Computed values

We ran GW (G₀W₀@PBEsol) on the neutral V_Te defect (site 2 of 3) in ordered CdSe0.25Te0.75 in Pc (32-atom cell) (remark: doubtful: the step to a band edge, which was taken from another method's bands, may not hold here) and found that its calculated maximum bandgap in the neighbourhood of the Fermi energy is 1.359 eV and its calculated HOMO-LUMO gap is 1.359 eV.

When Ge2As2Te5 in P-3m1 is calculated with LDA (VWN), the calculated maximum bandgap in the neighbourhood of the Fermi energy is 0.282 eV and the calculated HOMO-LUMO gap is 0.282 eV.